Calculated properties

the reaction MoOCl2* → MoCl2* + O* on Mo/N-terminated β-Mo2N(001) by rev-vdW-DF2 → breaking Mo-O bond distance at the TS 3.54 Å, modulus of the imaginary harmonic frequency of the transition structure on a rigid slab 95 1/cm, q_ads(TS), net Bader charge -1.42 e, zero-point vibrational energy correction to the forward reaction barrier -0.02 eV